{"formula": "ordered Ba₀.₂Ca₀.₈Te", "sg": "I4/mmm", "xc": "r2SCAN+rVV10", "ΔHf [eV atom⁻¹]": -1.9}
{"formula": "CdI2-type SiS2", "sg": "P-3m1", "case": "no spin", "xc": "r2SCAN+rVV10", "ΔHf [eV atom⁻¹]": -0.7, "experiment": "SiS2 (Ibam): formation enthalpy = -250.6 kJ/mol (298 K)"}
{"formula": "LaMnFeS4", "sg": "Imma", "xc": "r2SCAN meta-GGA", "ΔHf [eV atom⁻¹]": -1.3}
{"formula": "silicon diiodide (SiI₂)", "sg": "P3̄m1", "xc": "r2SCAN+rVV10", "ΔHf [eV atom⁻¹]": 0.0}
{"formula": "AlCrO₃(PO₄)", "sg": "P2₁/c", "case": "NM calculation", "xc": "r2SCAN+rVV10", "ΔHf [eV atom⁻¹]": -2.3}
{"formula": "NaMgCd₆", "sg": "P6̄m2", "xc": "r2SCAN meta-GGA", "ΔHf [eV atom⁻¹]": -0.1}
{"formula": "Cs₂EuO₂", "sg": "Pbcn", "xc": "r2SCAN meta-GGA", "ΔHf [eV atom⁻¹]": -1.8}
{"formula": "SrScRhS₄", "sg": "P2₁/c", "xc": "r2SCAN meta-GGA", "ΔHf [eV atom⁻¹]": -1.7}